Task: estimate the optB88-vdW//r2SCAN+rVV10 result for the reaction HfCl4 → HfCl3* + Cl* at a full inhibitor layer of aniline (bound by aniline → C6H6N* + H*; 4.5 per nm²) on pristine C54-TiSi$_{2}$(001) (1.57 nm² supercell) (remark: not checked against measurements; from a constrained structure, not a true saddle; the inhibitors move aside, over an unknown barrier; the slab has a lower form; the top may be a constrained point on the way into the layer).
Answer: energy of the transition state with respect to the separated reactants 2.29 eV and shift of the transition-state energy by the inhibitor, inhibited less uninhibited surface, each at its best site 5.51 eV

Q: What does HSE06-D3(BJ)//r2SCAN+rVV10 give for the reaction O-H* + BMe3 → O-BMe2* + CH4 (first ligand exchange) on α-cristobalite SiO$_{2}$(101) with a single-silanol density of 4.9 nm⁻² (1.63 nm² supercell)?
A: The vacuum-aligned lowest empty level of the slab after reaction and purge of any gaseous product is -1.29 eV.

Task: estimate the HSE06 + transition-state theory with r2SCAN prefactors result for an H-occupied O vacancy in amorphous Ga-Zn oxide with Ga:Zn = 5:1 (averaged over sites) (remark: a learned potential made the glass; not checked against measurements).
Answer: log10 of the rate in Hz at 100 °C for the lowest-barrier hop that takes H off a metal and into a hydroxyl, charge +1 -2.6, log10 of the rate in Hz at 250 °C for the lowest-barrier hop that takes H off a metal and into a hydroxyl, charge +1 1.8 and log10 of the rate in Hz at 400 °C for the lowest-barrier hop that takes H off a metal and into a hydroxyl, charge +1 4.4

Task: estimate the optB88-vdW//rev-vdW-DF2 result for surface decomposition of H$_{2}$O* to OH* + H* on the Al termination of θ-CuAl$_{2}$(001) (remark: not checked against measurements).
Answer: reaction energy E$_{rxn}$, non-interacting separate adsorbates -1.11 eV

Q: What does HSE06 ΔSCF on r2SCAN geometries give for an In atom (with a share of the trapped electrons; neighbours O at 2.12, 2.15, 2.19 and 2.29 Å; nearest metal Ga at 2.53 Å; 1.76 Å from the defect) at an O vacancy holding one H (charge -1; as H on metal; the missing O was bonded to 1 In, 2 Ga and 1 Zn; nearest metals Ga at 1.6 Å, In at 1.8 Å, Ga at 2.1 Å, Zn at 2.6 Å and Zn at 3.6 Å) in amorphous In-Ga-Zn oxide (In:Ga:Zn = 1:2:1) (remark: not checked against measurements; a learned potential made the glass; metals trap two of the electrons, and in HSE06 such forms are almost never as stable as charge +1; without the cell's charged background, about 0.2 eV higher per unit of positive charge)?
A: The ΔBE(In 3d) relative to the In mean in the defect-free film is -0.93 eV.

Q: What does r2SCAN give for an Ag$_{Ga}$ center in monoclinic Ga$_{2}$O$_{3}$ (Ga site, CN = 6 (O), d$_{avg}$ = 2.00 Å, M = 2 μB (q = 0), 1 μB (q = -1)) (remark: the host also self-traps holes; such barriers missed their lab check, and real ones can be far lower)?
A: The non-radiative hole-capture barrier by Marcus theory, starting from charge state -1 is 0.20 eV.

Q: What does RPBE//rev-vdW-DF2 give for the reaction Ru(tmm)(CO)3* → Ru(CO)3* + tmm* on Ru(0001) precovered with 1.9 tmm per nm² (1.59 nm² cell, tmm: trimethylenemethane) (remark: DFT didn't follow the whole path)?
A: The transition-state energy relative to the adsorbed reactant is 1.59 eV and the TS energy vs. gas-phase reactant is 1.44 eV.

Task: estimate the HISS result for a Pt$_{Ga}$ center in GaN (spin-polarized, total moment 3 μB at charge state 0 and 2 μB at charge state -1) (remark: the carrier changes its orbital on the way; from an extrapolated curve; such barriers missed their lab check, and real ones can be far lower).
Answer: classical electron capture barrier at charge 0 from the configuration coordinate diagram 0.18 eV

Q: What does PBE0-D3(BJ)/SMD//B3LYP-D4 with 12 explicit outer waters give for the aqueous equilibrium [NbO(OH)3(H2O)2] + C2H5NO2 ⇌ [NbO(C2H4NO2)(OH)2(H2O)] + 2 H2O (ligand, in any protonation state: glycinate) (remark: not checked against measurements, and ωB97M-V/SMD's mean absolute error on binding constants is 1.8 log units)?
A: The log10 equilibrium constant (25 °C) is 2.3.

Q: What does detailed balance with unit sticking on rev-vdW-DF2 give for CHCCCH adsorbed on Mo(110) (remark: this method missed its lab check on binding energies)?
A: The log10 k$_{des}$(200 °C) in s⁻¹ is -43.5, the log10 k$_{des}$(300 °C) in s⁻¹ is -32.7 and the log10 k$_{des}$(400 °C) in s⁻¹ is -25.1.

Task: estimate the r2SCAN result for Ti_i in amorphous TiN (seeded in the largest open-volume sites and relaxed, site-averaged) (remark: a learned potential made the glass).
Answer: net Bader charge on Ti at the saddle point of the lowest-barrier jump 1.59 e, atoms-in-molecules (AIM) volume of Ti at the saddle of the easiest diffusion jump 9.5 Å³, Ti magnetic moment at the saddle point of the easiest hop 0.0 μB and minimum Ti–neighbour separation at the saddle point of the most facile hop 1.96 Å

Q: What does r2SCAN+rVV10 give for SiMe3(OEt) adsorbed on hydroxylated α-Al2O3(0001), with 15.3 bridging OH per nm² (undissociated, 0.73 molecules/nm²) (remark: not checked against measurements)?
A: The E$_{slab}$+ads − E$_{slab}$ − E$_{ads}$,free is -0.82 eV.

Task: estimate the PBEsol result for a single N adatom on Ir(111) (remark: the same calculation in r2SCAN+rVV10 missed its lab check on barriers).
Answer: adatom migration barrier for hopping in the most favorable direction 0.745 eV

Q: What does rev-vdW-DF2//r2SCAN+rVV10 give for the removal of one surface atom as AlCl3(g) on initially clean (10-10) surface of AlN after 3.2 N per nm² have each been replaced by 3 Cl (0.93 nm² surface cell) (remark: not checked against measurements; an upper bound)?
A: The E$_{removal}$ (easiest site found, any ligands from the surface) is 3.24 eV.

Task: estimate the r2SCAN result for an O atom (neighbours Ga at 1.88 Å (which has 4 O), In at 2.30 Å (6 O), In at 2.36 Å (6 O), In at 2.54 Å (6 O); H at 2.13 Å; 2.13 Å from the defect) at interstitial H (charge 0; as H on metal; nearest metals Ga at 1.9 Å, In at 2.4 Å, In at 2.5 Å, In at 2.6 Å and Ga at 2.9 Å) in a-InGaZnO (In:Ga:Zn = 3:2:1) (remark: a learned potential made the glass; this form is never the stable one in HSE06).
Answer: spin-up minus spin-down s-electron count in the atomic PAW sphere 0.005 electrons and p-projected spin density integrated over the atomic PAW sphere 0.160 electrons

Q: What does PBEsol on HSE06 geometries give for the (Ti$_{In}$–O$_{i}$) defect complex in bixbyite In$_{2}$O$_{3}$ (Ia-3, #206) (charge 0, spin 1/2, on the In site with 6 O at a mean 2.19 Å, about C1 symmetry, nucleus: In with 6 O at 2.13 to 2.21 Å, 2.15 Å from the atom with the most spin) (remark: this charge is never the stable one; the isotropic part lacks core polarization)?
A: The isotropic part of the ¹¹⁵In hyperfine interaction is -28.8 MHz and the anisotropic ¹¹⁵In hyperfine interaction constant b (A∥ = a + 2b) is -0.66 MHz.

Q: What does optB88-vdW//rev-vdW-DF2 give for Co/Si-terminated CoSi(100) with adsorbed SiF (remark: the same calculation in rev-vdW-DF2 missed its lab check)?
A: The reaction energy to form it from the gases HF, SiH$_{4}$ and H$_{2}$ is -1.43 eV.

Q: What does ωB97M-V//PBE0-D3(BJ) give for the gas-phase reaction Ir(iPr-amd)(C2H4)2 + H2 → IrH(C2H4)2 + HiPr-amd (iPr-amd: N,N'-diisopropylacetamidinato) (remark: not checked against measurements)?
A: The reaction enthalpy ΔH$_{r}$ at T = 298 K is 107.9 kJ mol⁻¹, the reaction free energy at 298 K and 1 bar is 76 kJ mol⁻¹, the reaction free energy at 500 K and 1 bar is 55 kJ mol⁻¹ and the reaction free energy at 700 K and 1 bar is 35 kJ mol⁻¹.

Task: estimate the r2SCAN result for an O atom (bonded to 4 In; 2.66 Å from the defect) at interstitial H (charge -1; as a hydroxyl; nearest metals In at 2.5 Å, In at 2.6 Å, In at 2.6 Å, In at 2.7 Å and In at 3.0 Å) in amorphous indium zinc oxide with an atomic In:Zn ratio of 5:1 (remark: such values missed their lab check; a learned potential made the glass; it may ionize in a larger cell; metals trap two of the electrons, and in HSE06 such forms are almost never as stable as charge +1; includes a lasting rearrangement of the glass).
Answer: nuclear quadrupole coupling constant C_Q of ¹⁷O -2.47 MHz and electric-field-gradient (EFG) asymmetry η 0.52

Q: What does B2GP-PLYP-D3(BJ)//ωB97X-D3(BJ) give for gaseous GaMe(OH2) (name: aqua(methyl)gallium) (remark: not checked against measurements; more diffuse functions might bind the anion more; the ion is at best metastable; a dipole-bound anion wouldn't show in this basis)?
A: The adiabatic EA (anion relaxes to weakly associated fragments) is 0.01 eV.

Q: What does r2SCAN+rVV10 give for the etch step (*Si)SiI3 + H2O(g) → *SiH + SiI3(OH)(g) (H2O breaking the last Si-Si back bond) on H-terminated Si(111) (one H per surface Si atom) (1.15 nm² surface cell)?
A: The final-state length of the newly formed Si–H bond is 1.50 Å.

Task: estimate the rev-vdW-DF2 result for the band of the O-H stretch of hydrogen-bonded OH bonded to two Hf (the higher in wavenumber of 2 such; one mode per cell) at the reacting site after the step O-H* + Hf(OMe)4 → O-Hf(OMe)3* + MeOH on HfO$_{2}$(-111) (monoclinic, hydroxylated, terminal OH 2.3/nm², bridging OH 2.3/nm²) (cell area 1.3 nm²) (remark: such values missed their lab check in r2SCAN+rVV10; the product may have lower forms).
Answer: ν̃_harm 3319 1/cm

Q: What does optB88-vdW//rev-vdW-DF2 give for the reaction TaCp(CO)4(g) + 2 SiCl4(g) + 13/2 H2(g) → TaSi2(s) + 5/2 C2H4(g) + 4 CO(g) + 8 HCl(g) (remark: this method missed its lab check, putting depositions too far uphill)?
A: The electronic energy of reaction is 8.94 eV, the free energy of reaction, ΔG$_{r}$, at 200 °C and a partial pressure of 1 bar for each gas is 5.00 eV, the free energy of reaction, ΔG$_{r}$, at 300 °C and a partial pressure of 1 bar for each gas is 4.15 eV and the free energy of reaction, ΔG$_{r}$, at 400 °C and a partial pressure of 1 bar for each gas is 3.32 eV.

Q: What does ωB97M-V//ωB97X-D3(BJ) give for gaseous Pd(OAc)⁻ (rearranged, anion of: (acetato)palladium)?
A: The 2S+1 (ground state) is 1.